Calculated properties

When the (110) surface of C11b Cr2Al (I4/mmm) (8.3 Å film) is calculated with PBEsol (remark: doubtful), the γ_surf is 2.57 J/m2.

We ran BLYP on a (010)-oriented surface of orthorhombic titanium vanadium silicide (TiVSi4) (Amm2) (3.5 Å thick film) (remark: doubtful: it includes the strain energy of another functional's geometry) and found that its γ_surf is 1.43 J/m2.

We ran r2SCAN on a (111)-oriented surface of γ′-trinickel aluminide (8.1 Å thick film) (remark: doubtful: it includes the strain energy of another functional's geometry) and found that its γ_surf is 2.09 J/m2.

We ran MACE-MPA-0 (machine-learned potential) on a (110)-oriented surface of L10 ZnPt (8.1 Å thick film) and found that its γ_surf is 1.45 J/m2.

We ran PET-OMat-S (machine-learned potential) on a (001)-oriented surface of rock-salt ytterbium monosulfide (17.0 Å thick film) and found that its γ_surf is 0.41 J/m2.

We ran PBE on a (11-20)-oriented surface of delafossite RhAgO2 (7.8 Å thick film) and found that its γ_surf is 1.21 J/m2.

In experiments on ZrO2 (amorphous), the mean surface energy is 0.5 J/m² (surface in air, drop solution calorimetry). We ran rigid-ion Morse (force field) on a (010)-oriented surface of orthorhombic ZrO2 (zirconium dioxide) (Pnma) (8.0 Å thick film) and found that its γ_surf is 1.07 J/m2.

We ran PBEsol on a (001)-oriented surface of orthorhombic AuCuSn2 intermetallic (Pnnm) (8.6 Å thick film) and found that its γ_surf is 0.89 J/m2.